unfunctionalized TiN(100), ordered monolayer of the alcohol C12H26O (R-OH → RO* + ½ H2, R = dodecyl), 3.2 molecules per nm², 2 per cell / BEEF-vdW on rev-vdW-DF2 geometries (remark: this kind of calculation missed its lab check; such changes were mostly too negative) / change in work function on coating 0.20 eV
gas-phase dissociation Ti(C5Me5)H3⁺ (rearranged) → TiH3 + C5Me5⁺ / ωB97M-V//ωB97X-D3(BJ) (remark: not checked against measurements) / dissociation energy at 0 K 3.57 eV
gaseous BF(NH2), name: amidofluoroboron / G0W0@ωB97X-D3(BJ)//ωB97X-D3(BJ) (remark: not checked against measurements) / binding energy of occupied level 1 (counted from the highest, with levels of like energy grouped) 8.9 eV / binding energy of occupied level 2 (counted from the highest, with levels of like energy grouped) 11.7 eV / binding energy of occupied level 3 (counted from the highest, with levels of like energy grouped) 15.5 eV / binding energy of occupied level 4 (counted from the highest, with levels of like energy grouped) 15.9 eV / binding energy of occupied level 5 (counted from the highest, with levels of like energy grouped) 16.3 eV / binding energy of occupied level 6 (counted from the highest, with levels of like energy grouped) 17.5 eV
Al in Fm-3m, adsorbed atomic O on the (111) surface, unreconstructed, with the B step (close-packed, with a triangular microfacet), on the vicinal (332) surface with terraces 13.1 Å wide, one O per 8.5 Å of step / RPBE on rescaled PBEsol geometries (remark: the same calculation in r2SCAN+rVV10 missed its lab check; the binding is too near zero to tell its sign) / binding energy to the step (from its best terrace site to its best step site, positive if it gathers at steps) -0.02 eV / change in the step energy per length (on moving the O from the terrace to the step) 2 meV/Å / log10 of the ratio of its best step site's occupancy to its best terrace site's (dilute Boltzmann estimate at 25 °C) -0.3 / log10 of the ratio of its best step site's occupancy to its best terrace site's (dilute Boltzmann estimate at 200 °C) -0.2 / log10 of the ratio of its best step site's occupancy to its best terrace site's (dilute Boltzmann estimate at 400 °C) -0.1
beta-Si3N4 in P63/m, B on Si's site next to Ti on Si's site, charge 0, spin 1/2, about Cs symmetry, nucleus: N with 1 B at 1.57 Å and 2 Si at 1.73 Å, 2.55 Å from the atom with the most spin, mean of 2 alike / HSE06 / isotropic ¹⁴N hyperfine coupling a 4.30 MHz / axial ¹⁴N hyperfine coupling b (A∥ = a + 2b) 2.13 MHz / quadrupole coupling eQVzz/h of ¹⁴N -2.51 MHz / field-gradient asymmetry η 0.39 / net spin on the atom (in its Voronoi cell) 0.035 electrons / net s spin on the atom (in its PAW sphere) 0.002 electrons
ferroelectric orthorhombic hafnium dioxide, F–Sc defect pair (F_O–Sc_Hf), in its lowest form at each charge / DD-r²SCAN (remark: not checked against measurements) / lowest principal value of the elastic dipole (positive if it expands the crystal) (charge 0) -2.1 eV / middle principal value of the elastic dipole (positive if it expands the crystal) (charge 0) 1.0 eV / highest principal value of the elastic dipole (positive if it expands the crystal) (charge 0) 2.4 eV
reaction Ru(MeCp)2* → Ru(cyclo[C(CH2)CHCHCHCH])(MeCp)* + H* on Ru(0001) precovered with 10.1 H per nm², 1.59 nm² cell / harmonic transition-state theory on RPBE//rev-vdW-DF2 (remark: the search may have missed a lower arrangement of the layer; any barrier to entering the layer is left out; may be too fast, as any rise to the separated fragments isn't counted) / log10 of the reaction probability per collision from the gas (300 °C, if the layer doesn't block it) -16.8
Al2O3 on 4H-SiC(0001), Si atom (bonded to 4 C at 1.86 to 1.91 Å; 3.6 Å from the defect's centre; 3.3 Å into the 4H-SiC from the interface at the Si face (0001) of 4H-SiC) at interstitial H (charge -1; 5.2 Å into the 4H-SiC from the interface at the Si face (0001) of 4H-SiC) in a stack / PBEsol ΔSCF on HSE06 geometries (remark: atoms' shifts narrowly missed their lab check; one small model of the interface; the frozen core made Si's shifts 12% too large in test molecules) / core-level Si 2p binding-energy shift (relative to the mean line inside the 4H-SiC without the defect) -0.35 eV / initial-state part of the Si 2p shift (relative to the mean line inside the 4H-SiC without the defect) -0.38 eV / final-state (screening) part of the Si 2p shift (relative to the mean line inside the 4H-SiC without the defect) 0.03 eV
free-standing (-111) slab of monoclinic (P21/c) Hf0.5Zr0.5O2 with 6 cation layers, Hf and Zr in alternate planes, with 2 H2O taken up on each face, doped with 1 La for Hf and 1 interstitial H per 44 Å² cell, dopants in the outermost cation layer at the face with the higher vacuum level before doping / PBEsol on r²SCAN+rVV10 geometries (remark: not checked against measurements; sensitive to the arrangement of H) / change on doping in the vacuum-level step (face with the higher vacuum level before doping minus face with the lower vacuum level before doping) -0.20 eV
diamond-cubic germanium in Fd-3m, Mn at a substitutional site, at the measured lattice, charge -2, spin 5/2, about Td symmetry, nucleus: Ge with 4 Ge at 2.44 to 2.45 Å, 6.19 Å from the atom with the most spin, mean of 12 alike / r²SCAN on HSE06 geometries (remark: the isotropic part lacks core polarization) / isotropic ⁷³Ge hyperfine coupling a -1.95 MHz / axial ⁷³Ge hyperfine coupling b (A∥ = a + 2b) -0.11 MHz
rhombohedral LaAlO3 in R-3c, interstitial Au / DD-RSH-CAM / distance from the Au atom to its nearest neighbour, O (charge +3) 1.94 Å / distance from the Au atom to its nearest neighbour, O (charge +2) 2.06 Å / distance from the Au atom to its nearest neighbour, O (charge +1) 2.00 Å
zincite (zinc(II) oxide), Ag–vacancy defect pair (Ag_Zn–V_Zn), charge -1, atom: O with 3 Zn at 1.88 to 1.89 Å, 2.2 Å from the defect / HSE06 ΔSCF on r²SCAN geometries (remark: such values missed their lab check) / core-level O 1s binding-energy shift (relative to the perfect crystal) -1.55 eV
Ir(hfac)(CO)2* → Ir(CF3C(O)CC(CF3)O)(CO)2* + H* on Ir(111) with 5.6 CO nm⁻² preadsorbed, 1.61 nm² cell, hfac: hexafluoroacetylacetonate / harmonic transition-state theory on r²SCAN+rVV10//rev-vdW-DF2 (remark: the same calculation in rev-vdW-DF2 missed its lab check on clean surfaces' barriers; may be too fast, as any rise to the separated fragments isn't counted) / log10 of the forward rate constant in s⁻¹ (200 °C) 6.6 / log10 of the forward rate constant in s⁻¹ (300 °C) 7.8 / log10 of the forward rate constant in s⁻¹ (400 °C) 8.6 / log10 of the reaction probability per collision from the gas (300 °C, if the layer doesn't block it) 0.0
β-gallia in C2/m, Ti–vacancy defect pair (Ti_Ga–V_Ga), in its lowest form at each charge / r²SCAN (remark: not checked against measurements) / relaxation volume (charge 0) -3.4 Å³
gas-phase dissociative electron attachment e⁻ + Co(EtCp)F → CoF⁻ + EtCp / ωB97M-V//ωB97X-D3(BJ) (remark: not checked against measurements) / thermochemical threshold energy at 0 K 2.07 eV
reaction W(C6H6)2* + O* → W(cyclo[CCHCHCHCHCH])(C6H6)* + OH* on W(110) / harmonic transition-state theory on r²SCAN+rVV10//rev-vdW-DF2 (remark: the same calculation in rev-vdW-DF2 missed its lab check on barriers; an adsorbate's ring lies on the surface, and has nearly left its metal) / log10 of the backward rate constant in s⁻¹ (300 °C, per site at unit coverages) -30.8
α-Ga2O3 (R-3c) doped with Ta on 3.12% of the Ga sites (1.3×10²¹ cm⁻³), periodic array of neutral dopants, at the undoped r2SCAN lattice, site symmetry 1, no spin-orbit coupling / LAK on r²SCAN geometries (remark: the same calculation in HSE06 missed its lab check; another form is close in energy, and other methods may prefer it) / theoretical change in the band gap on doping (between the host-like band edges) 0.097 eV
an O vacancy in amorphous In-Ti oxide (In:Ti = 5:1), mean over 7 sites with 3 In around the O site / HSE06 (remark: a learned potential made the glass; not checked against measurements; the RPA puts such levels lower in energy; single trapped electrons weren't searched, and may be lower in hybrids; leaves out sites that trap nothing; some of its traps are shallow in r2SCAN, and may ionise in a larger cell) / transition level below conduction band (+2/0) -0.16 eV / transition level below conduction band (+2/0, after any downhill hop at each charge) -0.27 eV / transition level below conduction band (+2/0, with both charges kept at one site) 0.34 eV
amorphous In-Ga-O with In:Ga = 1:2, O atom (bonded to 2 In and 2 Ga at 1.86 to 2.26 Å), defect-free, quenched sample 4 / HSE06 on r²SCAN geometries (remark: such values missed their lab check; a learned potential made the glass) / quadrupole coupling C_Q of ¹⁷O 3.12 MHz
gaseous GeBrI3, name: bromotriiodogermane / binary-encounter-Bethe (BEB) theory on G0W0 levels//ωB97X-D3(BJ) (remark: this method missed its lab check) / peak total electron-impact ionization cross section 24.0 Å²
bare WC(0001), ending in W, ordered monolayer of the phosphonic acid C10H6F17O3P (R-PO(OH)2 → RPO3H* + ½ H2, R = 1H,1H,2H,2H-perfluorodecyl), 3.42 molecules per nm², 1 per cell / optB88-vdW on rev-vdW-DF2 geometries (remark: this kind of calculation missed its lab check; such changes were mostly too negative; noisy by about 0.05 eV) / change in work function on coating -0.69 eV
monoclinic zirconium oxide, Tc at the Zr position, net spin 1 μB at charge -4 and 0 μB at charge -5 / HSE06 (remark: one charge is never the lowest (negative U); such energies were too low in their lab check) / vertical photoionization energy (electron release from charge -5) 1.28 eV
the aqueous cleavage of the Si-Ge bond of SiH2(GeH3)-GeH3 (a cluster model of SiGe) by HF, 6 further explicit waters, etchant at 1 mol/L, associative path / ωB97M-V/SMD//B3LYP-D4 (remark: this method missed its lab check; rough, as its top isn't a saddle; ωB97M-V's barriers for Ge and SiGe are far above those from measured etch rates) / Gibbs energy barrier at 25 °C (largest rise from the reactants or any minimum reached first) 87.2 kJ/mol / log10 of the Eyring rate per bond in s⁻¹ (25 °C, 1 mol/L of etchant) -2.5 / log10 of the second-order Eyring rate constant per bond in L mol⁻¹ s⁻¹ (25 °C, dilute limit) -2.5
pre-reaction complex of the gas-phase ligand exchange GeCl2(CH3)2 + Al(CH3)3 → GeCl(CH3)3 + Al(CH3)2Cl, singlet / ωB97X-D3(BJ) / Al-Cl distance (bond that the reaction forms) 2.56 Å / Al-Cl Mayer bond order (bond that the reaction forms) 0.32